Q: What does r2SCAN ΔSCF on r2SCAN+rVV10 geometries give for a surface Ru atom (bonded to 9 Ru, and to N and Zr of the adsorbate; 0.1 Å above the adsorbate-free surface's top heavy atom) beside intact adsorbed ZrCp(NMe2)3 on bare Ru(0001) slab (coverage = 0.99/nm2) (remark: its lab check passed, but had no case like this; partly dissociated, with a bond stretched by over 18%)?
A: The EB(Ru 3d5/2) (EF = 0, calibrated to one experimental line) is 279.79 eV, the Ru 3d5/2 CLS relative to the substrate component is -0.20 eV, the initial-state Ru 3d5/2 chemical shift referenced to the substrate signal is -0.21 eV and the final-state contribution to the Ru 3d5/2 core-level shift relative to the substrate peak is 0.01 eV.